OsBaK2O4 (I-4m2) by DFT-r2SCAN => nearest-neighbour Os–O distance 1.89 Å, nearest-neighbour K–O distance 2.56 Å, nearest-neighbour Ba–O distance 2.87 Å